An In atom (bonded to 6 O at 2.07 to 2.25 Å) in melt-quenched amorphous InGaZnO4 (quench rate 3 K/ps) (defect-free quenched configuration #2) was studied in DFT (r2SCAN) (remark: such values missed their lab check, which had only other elements; a learned potential made the glass), where its quadrupole coupling constant C_Q of ¹¹⁵In equals -139 MHz and its quadrupolar asymmetry parameter ηQ equals 0.89.

Within r²SCAN+rVV10, the reaction O-H* + CoCp2 → O-Co(C5H5)* + CpH (first ligand exchange) on α-cristobalite SiO2(101) with 4.9 single silanols per nm² (1.63 nm² cell) (remark: not checked against measurements) is found to have an adsorption energy before reaction (negative if bound) of -0.74 eV and an energy change from separated reactants to products still adsorbed on the surface of -0.37 eV.